[TASK on r2SCAN+rVV10 geometries] tetragonal P4mm PbTiO3(001) slab between two Ru-terminated RuAl(001) contacts held at the same potential, monodomain ferroelectric of 17 cation planes with TiO2 terminations, CsCl-type RuAl epitaxially strained to it, atomically sharp interfaces (remark: the same calculation in r2SCAN+rVV10 missed its lab check; the electrode is strained by up to 8.0%; carriers spilled into the film in r2SCAN+rVV10, so barriers and fields reflect a pinned band edge, not the interface; includes any change in the interface's bonding): change in the electron barrier on polarization switching (pointing away from the electrode minus toward it) = 1.15 eV
[r2SCAN ΔSCF on r2SCAN+rVV10 geometries] gaseous tetramethoxozirconium (Zr(OMe)4), C atom (bonded to 3 H and O; one of 4 alike), isolated, in vacuum (remark: its lab check passed, but lacked some of these elements): core-level C 1s binding energy (from the vacuum level, calibrated to one measured line) = 291.90 eV, core-level C 1s binding-energy shift (relative to C bonded to 4 H in gaseous CH4) = 1.06 eV, initial-state part of the C 1s shift (relative to C bonded to 4 H in gaseous CH4) = 1.61 eV, final-state (screening) part of the C 1s shift (relative to C bonded to 4 H in gaseous CH4) = -0.55 eV
[DFT (r2SCAN)] GaN [P63mc], Al on Ga's site at the threading edge (a-type) dislocation, Burgers vector 1/3⟨11-20⟩, line along [0001], glide plane (1-100), core structure: 5/7 ring, one defect per 10.4 Å of line (remark: this method missed its lab check in Si): binding energy to the dislocation (positive if they attract, Fermi level 1.14 eV above the valence band) = 0.18 eV, binding energy to the dislocation (positive if they attract, Fermi level 1.99 eV above the valence band) = 0.18 eV
[HSE06 on r2SCAN geometries] low-density a-InGaZnO4 model with ρ = 5.24 g·cm⁻³, O atom (bonded to 1 Ga and 2 Zn; 3.41 Å from the defect) at an O vacancy holding one H (charge -1; as H on metal; the missing O was bonded to 2 Ga and 1 Zn; nearest metals Ga at 1.8 Å, Ga at 1.9 Å, Zn at 2.4 Å, Zn at 3.1 Å and Zn at 3.3 Å) (remark: such values missed their lab check; a learned potential made the glass; metals trap two of the electrons, and in HSE06 such forms are almost never as stable as charge +1): quadrupole coupling C_Q of ¹⁷O = 4.80 MHz
[harmonic transition-state theory on RPBE//rev-vdW-DF2] elementary step NH2* + O* → NH* + OH* on N/Ti-terminated TiN(100): log10 of the forward rate constant in s⁻¹ (200 °C, per site at unit coverages) = 4.8, log10 of the forward rate constant in s⁻¹ (300 °C, per site at unit coverages) = 6.1, log10 of the forward rate constant in s⁻¹ (400 °C, per site at unit coverages) = 6.9, log10 of the backward rate constant in s⁻¹ (300 °C, per site at unit coverages) = 11.4
[PBE0-D3(BJ)//ωB97X-D3(BJ)] gaseous Si(NH2)2, name: diamidosilicon (remark: not checked against measurements): vertical ionization energy = 8.66 eV, adiabatic ionization energy = 8.08 eV
[PBE0-D3(BJ)//ωB97X-D3(BJ)] gaseous Htriaz, name: 1,3-diisopropyltriazene (remark: not checked against measurements; the ion is at best metastable): adiabatic ionization energy (the cation is rearranged) = 7.12 eV
[r2SCAN+rVV10//rev-vdW-DF2] Hf(NH)Br on the Hf/N-terminated (100) surface of HfN (remark: the same calculation in rev-vdW-DF2 missed its lab check; the program warned about an electronic state): formation energy (against Hf(s), HBr(g), NH3(g) and H2(g)) = -3.80 eV